First-principles data

Within HSE06 on r²SCAN+rVV10 geometries, an unsupported 6-cation-layer Hf0.5Zr0.5O2 (100) slab cleaved from the antipolar Pbca phase (bare slab biaxially strained by +1.5%, Hf and Zr on alternating cation planes, indices based on a 10.0 × 5.2 × 5.1 Å unit cell) (remark: not checked against measurements; the k-mesh can miss a band edge) is found to have an electron affinity from the bulk CBM, averaged over both surfaces of 3.10 eV.
Within r²SCAN+rVV10, a free-standing (100) slab of polar orthorhombic (Pca21) HfO2 with 6 cation layers (polarization axis c, +1.5% applied biaxial strain, adsorbate-free) (remark: not checked against measurements; it may have no barrier to the lower form; only metastable; the k-mesh can miss a band edge) is found to have an electron affinity from the bulk CBM, averaged over both surfaces of 3.09 eV.
Within r²SCAN+rVV10, a freestanding ZrO2 membrane with (100) faces and 6 cation layers, derived from the monoclinic P21/c polymorph (NH substituted for O on both faces, 1 per face per 28 Å² cell) (remark: not checked against measurements; sensitive to the arrangement of H; the k-mesh can miss a band edge) is found to have an electron affinity from the bulk CBM, averaged over both surfaces of 2.20 eV.
a freestanding TiO2 thin film with (100) surfaces and 8 cation layers derived from the orthorhombic α-PbO2-type structure (Pbcn) (hkl relative to a 4.5 Å × 5.5 Å × 4.9 Å cell, unpassivated) was studied in r²SCAN+rVV10 (remark: not checked against measurements; the k-mesh can miss a band edge), where its electron affinity from the bulk CBM, averaged over both surfaces equals 5.11 eV.